First-principles data

formula & space group & system & theory & mean outward shift of the defect site's first shell of neighbours [Å] & largest shift of a host atom [Å] \\
\hline
Nb4AsP3 & Pm, No. 6 & neutral phosphorus vacancy (V_P) (site 1 of 6), periodic cell with 32 atoms & DFT-r2SCAN & 0.026 & 0.061 \\
VMnGaC & P-3m1, No. 164 & neutral manganese vacancy (Vac_Mn), periodic cell with 32 atoms & DFT-r2SCAN & 0.044 & 0.105 \\
CaPd2GeSi & P4/nmm, No. 129 & neutral palladium vacancy (V_Pd) (5-fold site), periodic cell with 30 atoms & DFT-r2SCAN & -0.152 & 0.238 \\
Ca2RhPdSn4 & Amm2, No. 38 & neutral rhodium on the tin site (Rh_Sn) (next to 5 Ca, 2 Pd, 1 Rh and 4 Sn), periodic cell with 32 atoms & DFT-r2SCAN & -0.089 & 0.282 \\
HfZrCN & P4mm, No. 99 & neutral nitrogen on the carbon site (N_C) (next to 4 Hf and 2 Zr), periodic cell with 48 atoms & DFT-r2SCAN & 0.016 & 0.035 \\
La2Ni2Ga & Cmmm & neutral Ni vacancy, 30-atom cell & DFT-r2SCAN & 0.049 & 0.207 \\
SnGeSi4 & P3m1, No. 156 & neutral silicon vacancy (V_Si) (site 7 of 8), periodic cell with 36 atoms & DFT-r2SCAN & -0.569 & 2.093 \\
ZnSiO3 & Pnma, No. 62 & neutral oxygen vacancy (V_O) (4-fold site), periodic cell with 40 atoms & DFT-r2SCAN & -0.127 & 0.605 \\
Ti2Pd2InGa & P-6m2, No. 187 & neutral indium vacancy (V_In), periodic cell with 36 atoms & DFT-r2SCAN & -0.206 & 0.734 \\
Ga5N2P3 & Cm, No. 8 & neutral gallium vacancy (V_Ga) (site 4 of 5), periodic cell with 30 atoms & DFT-r2SCAN & 0.334 & 0.604 \\
TaVMo8Si6 & C2, No. 5 & neutral vanadium on the silicon site (next to 8 Mo and 2 Si), periodic cell with 32 atoms & DFT-r2SCAN & 0.010 & 0.037 \\
NiBiSe & P213, No. 198 & neutral bismuth on the nickel site (Bi_Ni), periodic cell with 24 atoms & DFT-r2SCAN & 0.327 & 0.376 \\
Ti5AgAl4 & P4/mmm, No. 123 & neutral aluminum vacancy (V_Al) (site 1 of 2), periodic cell with 40 atoms & DFT-r2SCAN & -0.015 & 0.064 \\
PbCo2F6 & P-31m & neutral Pb-on-Co antisite, 27-atom cell & DFT-PBEsol & 0.360 & 0.441 \\
Zr4InC2S & P-6m2 & neutral S vacancy, 32-atom cell & DFT-r2SCAN & -0.002 & 0.033 \\
ZrNbTe4 & C2/m, No. 12 & neutral zirconium on the niobium site (Zr_Nb), periodic cell with 36 atoms & r2SCAN+D3(BJ) & 0.053 & 0.062 \\
Hf2TiNi4Ge4 & Immm & neutral Ge vacancy (9-fold site), 33-atom cell & DFT-r2SCAN & -0.272 & 1.895 \\
La3NPBi & P21/m, No. 11 & neutral lanthanum vacancy (V_La) (5-fold site), periodic cell with 24 atoms & DFT-r2SCAN & 0.037 & 0.222 \\
In2Ga2Al3Sb7 & P1, No. 1 & neutral gallium on the indium site (Ga_In) (site 1 of 2), periodic cell with 28 atoms & DFT-r2SCAN & -0.131 & 0.146 \\
Ga7PAs2Sb4 & Imm2, No. 44 & neutral antimony vacancy (V_Sb) (site 1 of 4), periodic cell with 28 atoms & DFT-r2SCAN & -0.319 & 1.083 \\
YNb3Fe8 & P3m1, No. 156 & neutral iron vacancy (V_Fe) (next to 6 Fe, 3 Nb and 3 Y), periodic cell with 36 atoms & DFT-r2SCAN & 0.023 & 0.264 \\
Y7Rh3 & P63mc, No. 186 & neutral yttrium vacancy (V_Y) (site 2 of 3), periodic cell with 40 atoms & DFT-r2SCAN & 0.008 & 0.142 \\
Cu2CdGeSe4 & Pc, No. 7 & neutral germanium on the cadmium site (Ge_Cd), periodic cell with 32 atoms & DFT-r2SCAN & 0.054 & 0.330 \\
ScPdAg & Cmcm, No. 63 & neutral scandium vacancy (V_Sc), periodic cell with 36 atoms & DFT-r2SCAN & -0.032 & 0.222 \\